First-principles data

Y₃NbRu₄ [P4/mmm, no. 123]
functional: r²SCAN
CIELAB lightness L*: 76
CIE a*: 1
color parameter b*: 4
CIELAB chroma C*: 4

BaAgGa [C2/m, no. 12]
functional: r²SCAN
CIELAB lightness L*: 75
CIE a*: 2
color parameter b*: 1
CIELAB chroma C*: 2

Y₃Cu₈Al₃ [Immm, no. 71]
functional: r²SCAN
CIELAB lightness L*: 82
CIE a*: 4
color parameter b*: 8
CIELAB chroma C*: 9

Au₂SnGe [R3̄m, no. 166]
functional: r²SCAN
CIELAB lightness L*: 92
CIE a*: 0.00
color parameter b*: -2
CIELAB chroma C*: 2

Zr₂Ir₃Ge [R3̄m, no. 166]
functional: r²SCAN
CIELAB lightness L*: 78
CIE a*: -1
color parameter b*: 5
CIELAB chroma C*: 5

Mo3CrB4 [Amm2]
functional: r²SCAN
CIELAB lightness L*: 80
CIE a*: -1
color parameter b*: 8
CIELAB chroma C*: 8

Dy₂RhSi₃ [P6₃/mmc, no. 194]
functional: r²SCAN
CIELAB lightness L*: 75
CIE a*: 1
color parameter b*: 4
CIELAB chroma C*: 4

CuScGeTe₃ [Cmcm, no. 63]
functional: r2SCAN+rVV10
CIELAB lightness L*: 76
CIE a*: -1
color parameter b*: 2
CIELAB chroma C*: 2

ScZr₂Bi [Cmcm, no. 63]
functional: r²SCAN
CIELAB lightness L*: 74
CIE a*: -2
color parameter b*: 1
CIELAB chroma C*: 2

W₂MoAl₄Ge₂ [C2, no. 5]
functional: r²SCAN
CIELAB lightness L*: 72
CIE a*: 2
color parameter b*: 0.00
CIELAB chroma C*: 2

Zr12ZnIn3 [P4/mmm]
functional: r²SCAN
CIELAB lightness L*: 80
CIE a*: 0.00
color parameter b*: 4
CIELAB chroma C*: 4

Y₄MgZn₂Al [R3̄m, no. 166]
functional: r²SCAN
CIELAB lightness L*: 78
CIE a*: -2
color parameter b*: 0.00
CIELAB chroma C*: 2

LaSnS [P4/nmm, no. 129]
functional: r2SCAN+rVV10
CIELAB lightness L*: 66
CIE a*: 5
color parameter b*: 2
CIELAB chroma C*: 6

YCu₃V₄O₁₂ [C2/m, no. 12]
functional: r2SCAN+U
CIELAB lightness L*: 54
CIE a*: -2
color parameter b*: -1
CIELAB chroma C*: 2

PdPt₂Sn₄ [R3̄m, no. 166]
functional: r²SCAN
CIELAB lightness L*: 79
CIE a*: 4
color parameter b*: -2
CIELAB chroma C*: 4

Y₂Cu₂SnSi [P6̄m2, no. 187]
functional: r²SCAN
CIELAB lightness L*: 74
CIE a*: 5
color parameter b*: 17
CIELAB chroma C*: 18